Computed values

We ran PBEsol+DMFT on TaCoSi [F-43m] and found that its largest lasting moment of a d shell in the paramagnet is 0.000 μB and its largest instantaneous moment of a d shell is 1.368 μB.
We ran r2SCAN on In<sub>3</sub>Al<sub>2</sub>P<sub>5</sub> [#160] ((11-20)-plane biaxial strain: -2%) and found that its lattice constant c is 48.76 Å, its density is 4.006 g/cm³, its mean distance to the nearest neighbour is 2.420 Å, its shortest distance from P to its first shell of neighbours is 2.327 Å, its longest distance from P to its first shell of neighbours is 2.531 Å and its strain normal to the (11-20) plane is 1.430 %.
When Y<sub>6</sub>IrO<sub>12</sub> [#148] (+4.5% [0001] uniaxial strain, lateral dimensions fixed) is calculated with PBEsol (remark: doubtful), the hole mass (harmonic mean over directions) is 3.196 m_e.
We ran CHGNet 0.3.0 (machine-learned potential) on B<sub>6</sub>As<sub>5</sub>Sb [#8] ((001)-plane biaxial strain: -1%) and found that its volume is 14.7 Å³/atom.